With DFT-HSE06, we obtain for Fe on Ga's site next to a vacancy of N in wurtzite GaN (P63mc) (charge +3, spin 5/2, about C3v symmetry, nucleus: Fe with 4 N at 1.90 to 2.33 Å and 3 Ga at 2.71 Å, part of the defect and with the most spin) (remark: transition-metal guests' couplings missed their lab check; the orbital term is left out, and may be large) an isotropic hyperfine constant a of iron-57 of -4.54 MHz and an axial component T of the ⁵⁷Fe hyperfine tensor (A∥ = a$_{iso}$ + 2T) of -0.32 MHz.
With r2SCAN on HSE06 geometries, we obtain for Hf-site Fe in monoclinic HfO$_2$ (P2$_1$/c, #14) (charge +1, spin 5/2, about C1 symmetry, nucleus: Fe with 6 O at 1.80 to 2.21 Å, part of the defect and with the most spin) (remark: transition-metal guests' couplings missed their lab check; the orbital term is left out, and may be large) an isotropic hyperfine constant a of iron-57 of -9.09 MHz and an axial component T of the ⁵⁷Fe hyperfine tensor (A∥ = a$_{iso}$ + 2T) of 2.59 MHz.
Calculations on Si-site Fe in β-Si$_3$N$_4$ (charge +1, spin 5/2, about Cs symmetry, nucleus: Fe with 4 N at 1.84 to 2.00 Å, part of the defect and with the most spin) with r2SCAN on HSE06 geometries (remark: transition-metal guests' couplings missed their lab check; a state with opposed spins is lower; not HSE06's ground state; the orbital term is left out, and may be large) yield an isotropic hyperfine constant a of iron-57 of -7.99 MHz and an axial component T of the ⁵⁷Fe hyperfine tensor (A∥ = a$_{iso}$ + 2T) of -2.09 MHz.
With r2SCAN on HSE06 geometries, we obtain for Ti-site Fe in rutile TiO$_2$ (charge +1, spin 3/2, about C2v symmetry, nucleus: Fe with 6 O at 1.77 to 2.04 Å, part of the defect and with the most spin) (remark: transition-metal guests' couplings missed their lab check; this charge is never the stable one; the ground state is unsure; the orbital term is left out, and may be large) an isotropic hyperfine constant a of iron-57 of -12.4 MHz and an axial component T of the ⁵⁷Fe hyperfine tensor (A∥ = a$_{iso}$ + 2T) of -0.75 MHz.
With DFT-HSE06, we obtain for Ga-site Fe in InGaZnO$_4$ (P2/m, #10) (Ga and Zn ordered in rows, charge 0, spin 5/2, about Cs symmetry, nucleus: Fe with 5 O at 1.89 to 2.17 Å, part of the defect and with the most spin) (remark: transition-metal guests' couplings missed their lab check; the orbital term is left out, and may be large) an isotropic hyperfine constant a of iron-57 of -19.7 MHz and an axial component T of the ⁵⁷Fe hyperfine tensor (A∥ = a$_{iso}$ + 2T) of 0.10 MHz.
With DFT-HSE06, we obtain for a pair made of a H interstitial defect and a Fe interstitial defect in diamond cubic Si (charge +2, spin 3/2, about Cs symmetry, nucleus: Fe with 10 Si at 2.42 to 2.81 Å, part of the defect and with the most spin) (remark: transition-metal guests' couplings missed their lab check; the orbital term is left out, and may be large) an isotropic hyperfine constant a of iron-57 of -14.6 MHz and an axial component T of the ⁵⁷Fe hyperfine tensor (A∥ = a$_{iso}$ + 2T) of -1.76 MHz.
With DFT-HSE06, we obtain for Sn-site Fe in rutile SnO$_2$ (charge +1, spin 3/2, about D2h symmetry, nucleus: Fe with 6 O at 1.90 to 1.93 Å, part of the defect and with the most spin) (remark: transition-metal guests' couplings missed their lab check; the ground state is unsure; the orbital term is left out, and may be large) an isotropic hyperfine constant a of iron-57 of -15.0 MHz and an axial component T of the ⁵⁷Fe hyperfine tensor (A∥ = a$_{iso}$ + 2T) of 0.53 MHz.
With r2SCAN on HSE06 geometries, we obtain for Zr-site Fe in m-ZrO$_2$ (charge -1, spin 5/2, about C1 symmetry, nucleus: Fe with 6 O at 1.96 to 2.34 Å, part of the defect and with the most spin) (remark: transition-metal guests' couplings missed their lab check; the orbital term is left out, and may be large) an isotropic hyperfine constant a of iron-57 of -16.8 MHz and an axial component T of the ⁵⁷Fe hyperfine tensor (A∥ = a$_{iso}$ + 2T) of 0.08 MHz.